DFT results

Calculations on a substitutional zinc impurity at the hafnium site (Zn$_\text{Hf}$) in ordered Hf$_{0.5}$Zr$_{0.5}$O$_2$ [P2$_1$] (chemically ordered alloy) with r2SCAN with HSE06 band edges yield an E$_{ZPL}$ (electron capture, initial charge +2) of 4.29 eV, a reorganization energy for electron capture by the q = +2 defect of 2.96 eV and an emission linewidth at 300 K for electron capture by the +2 charge state of 1.15 eV.
Calculations on an extra B atom in amorphous Al60Ti40 (mean over cells, no tunneling) with r2SCAN + harmonic transition-state theory (remark: not checked against measurements; a site's energy may be too low, if the glass itself settled; a most stable site has a host atom moved to another place, and a lower one may have been missed; a learned potential made the glass; may be off by several orders of magnitude) yield a log₁₀ D (D in m²/s) at 25 °C of -41.5, a log₁₀ D (D in m²/s) at 100 °C of -34.4 and a log₁₀ D (D in m²/s) at 400 °C of -22.0.
Calculations on gaseous Mo(CH3)4Cl with ωB97M-V//ωB97X-D3(BJ) yield a spin multiplicity of the ground state of 2.
With rev-vdW-DF2, we obtain for the TiN(100) surface with one Ti atom 0.2 Å below it replaced by Ta (remark: this method missed its lab check on pure metals; reference state: run without spin, though it may be magnetic) an E$_{seg}$ (vs. equivalent site 4.2 Å deep, negative when this site is preferred) of -0.24 eV.
Calculations on an added fluorine atom in amorphous Cu$_{50}$Ta$_{50}$ (without quantum tunnelling, averaged across cells) with PBEsol + harmonic transition-state theory on rescaled r2SCAN geometries and vibrations (remark: not checked against measurements; for H in metallic glasses such barriers are mostly above the measured ones; a learned potential made the glass; may be off by several orders of magnitude) yield a log₁₀ D (D in m²/s) at 25 °C of -31.6, a log₁₀ D (D in m²/s) at 100 °C of -26.6 and a log₁₀ D (D in m²/s) at 400 °C of -17.7.
Calculations on a near-interface As vacancy at Al$_2$O$_3$ on As-terminated In$_{0.5}$Ga$_{0.5}$As(001) (1.1 Å into the In0.5Ga0.5As from interface 1, the upper As-terminated (001) face of In0.5Ga0.5As against Al2O3, at a site bonded to 1 Al + 1 Ga + 1 In) with hybrid DFT (HSE06) (remark: one site in one model; one charge is only metastable; a charge may be bound only by the small cell; this method missed its lab check) yield a (0/-1) charge transition level above the VBM of In$_{0.5}$Ga$_{0.5}$As of 1.06 eV, a depth of the (0/-1) level below the In$_{0.5}$Ga$_{0.5}$As conduction band minimum of -0.54 eV, a (0/-1) charge transition level above the VBM of amorphous Al$_2$O$_3$ of 5.13 eV and a separation between the amorphous Al$_2$O$_3$ conduction-band edge and the 0/-1 trap level, E$_C$ − E$_t$ of 0.31 eV.
With hybrid DFT (HSE06), we obtain for a substitutional gold impurity at the lanthanum site (Au$_\text{La}$) in rhombohedral AlLaO$_3$ [R$\bar{3}$c] (remark: spin-orbit coupling matters here, and is left out; less sure for a partly filled d or f shell; r2SCAN misplaces the host's 4f levels; a lower state may be missing; the host's gap may be too narrow) a charge-state transition level (+/0) referenced to the VBM of 0.56 eV, a charge-state transition level (+/0) under the CBM of 4.91 eV, a charge-state transition level (0/2-) referenced to the VBM of 1.72 eV and a charge-state transition level (0/2-) under the CBM of 3.76 eV.
Calculations on the magnesium-carbon pair (Mg$_\text{B}$–C$_\text{B}$) in hexagonal BN (at the measured lattice, charge +1, spin 1/2, about C1 symmetry, nucleus: C with 3 N at 1.31 to 1.40 Å, part of the defect, 4.02 Å from the atom with the most spin) with hybrid DFT (HSE06) yield an A(¹³C) principal value (smallest in magnitude) of 0.03 MHz, an intermediate-magnitude principal value of the ¹³C hyperfine tensor of 0.89 MHz, a largest-magnitude principal value of the ¹³C hyperfine tensor of -0.97 MHz and a core-polarization correction to the ¹³C Fermi-contact hyperfine coupling of 0.05 MHz.